Task: estimate the PBEsol at r²SCAN's lattice result for the boron–carbon complex (B(Si)–C(Si)) in 4H-carborundum (4H polytype, charge +1, C1 symmetry, local vibrational mode: the highest of 5 found about its light atoms, mainly a stretch of C-C) (remark: the structure may be metastable in r2SCAN; the structure changed as it relaxed; further local modes may be missing).
Answer: wave number within the harmonic approximation 1008 cm-1

Task: estimate the DFT (PBEsol) result for the band of the scissor of SiH2 bonded to Ge and Si (mixed with the scissor of SiH2 bonded to Si; one mode per cell) at the reacting site after the step Si2H6(g) → Si2H5* + H* (at the two atoms of one dimer (bare Si and bare Ge)) on clean Si(001)-2×1 (2.4 nm² cell) (remark: the product may have lower forms).
Answer: wave number (harmonic) 862 cm-1

Task: estimate the r²SCAN+rVV10 result for the band of the skeletal bend at Si bonded to C and three O (mixed with the antisymmetric Si-O stretch of O bonded to C and Si; one mode per cell) at the reacting site after the step O-H* + Si(nPr)(OMe)3 → O-Si(nPr)(OMe)2* + MeOH on amorphous SiO₂ slab bearing 4.1 OH per square nanometer of surface (computational cell 1.5 nm² in area) (remark: such values missed their lab check in r2SCAN+rVV10; one small patch, and a learned potential made the glass; the product may have lower forms).
Answer: wave number (harmonic) 833 cm-1

Q: What does rev-vdW-DF2 give for the band of the antisymmetric Hf-O stretch of O bonded to three Hf (mixed with the skeletal bend at Hf bonded to Cl and six O; one mode per cell) at the reacting site before the step O-HfCl3* + H2O → O-HfCl2(OH)* + HCl (earlier: HfCl4 binds at O-H and loses Cl as HCl) on hydroxylated (1̄11) surface of monoclinic HfO₂ with 2.3 terminal OH/nm² and 2.3 bridging OH/nm² (computational cell 1.3 nm² in area) (remark: such values missed their lab check in r2SCAN+rVV10)?
A: The wave number (harmonic) is 647 cm-1.

Task: estimate the rev-vdW-DF2 result for the band of the antisymmetric Si-N stretch of N bonded to two C and Si (one mode per cell) at the reacting site after the step N-H* + SiMe2(NMe2)2 → N-SiMe(NMe2)2* + CH4 on β-Si₃N₄(0001) with surface densities of 6.0 nm⁻² for NH₂ and 6.0 nm⁻² for NH (computational cell 1.5 nm² in area) (remark: such values missed their lab check in r2SCAN+rVV10; the product may have lower forms).
Answer: wave number (harmonic) 655 cm-1

Q: What does DFT (PBEsol) give for the band of the N-C stretch of CH3 bonded to N (mixed with the C-C stretch of CH3 bonded to C; skeletal bend at Hf bonded to three N and O; the lower in wavenumber of 2 such; one mode per cell) at the reacting site after the step O-H* + Hf(NEtMe)4 → O-Hf(NEtMe)3* + HNEtMe on Ge(100)-2×1 saturated with one OH and one H per dimer (OH groups aligned on one side of the row) (computational cell 1.3 nm² in area) (remark: the product may have lower forms)?
A: The wave number (harmonic) is 1018 cm-1.

Task: estimate the rev-vdW-DF2 result for the band of the rock of CH3 bonded to N (the 3rd highest in wavenumber of 3 such; 2 modes per cell) at the reacting site after the step SiMe3(NMe2) → SiMe3* + NMe2* on bare α-Al2O3(0001) (1.4 nm² cell) (remark: such values missed their lab check in r2SCAN+rVV10; the product may have lower forms).
Answer: intensity-weighted band center in the harmonic approximation 1063 cm-1